DFT results

The (010) surface of MgHgSe2 (Cm) (10.7 Å film) was studied in PBEsol, where its surface energy equals 0.34 J/m2.
A (010)-oriented surface of ScTi2N2 (Immm) (6.2 Å film) was studied in MACE-MPA-0 (machine-learned potential), where its surface energy equals 1.76 J/m2.
Within PBEsol, the (100) surface of LaIrAuGa2 (P4/nmm) (8.6 Å film) is found to have a surface energy of 1.19 J/m2.
A (010)-oriented surface of ordered AlAs0.4Sb0.6 (Cm) (6.3 Å film) was studied in PBEsol, where its surface energy equals 0.70 J/m2.
A (001)-oriented surface of Pd5Al2 (C2/c) (7.1 Å film) was studied in r2SCAN+SOC (remark: doubtful: it includes the strain energy of another functional's geometry), where its surface energy equals 1.67 J/m2.
Within r²SCAN, a (11-20)-oriented surface of zeta-V4C3 (7.2 Å film) is found to have a surface energy of 3.41 J/m2.
A (11-20)-oriented surface of Mg2Pd3Sn2 (R3m) (6.7 Å film) was studied in PET-OMat-S (machine-learned potential), where its surface energy equals 0.84 J/m2.
Within r²SCAN, a (110)-oriented surface of Ag5SF4 (I4/m) (11.0 Å film) (remark: doubtful: it includes the strain energy of another functional's geometry) is found to have a surface energy of 0.53 J/m2.
The (001) surface of YZr5Zn6 (Immm) (14.1 Å film) was studied in r²SCAN, where its surface energy equals 1.80 J/m2.
Within r2SCAN+rVV10, the (100) surface of TiNi2Al5 (I4/mmm) (7.8 Å film) is found to have a surface energy of 2.11 J/m2.
A (110)-oriented surface of ZrAgZn2 (Fm-3m) (4.5 Å film) was studied in PBEsol, where its surface energy equals 1.34 J/m2.
A (001)-oriented surface of Pd3Cu2 (P4/mmm) (9.0 Å film) was studied in SevenNet-0 (machine-learned potential), where its surface energy equals 1.38 J/m2.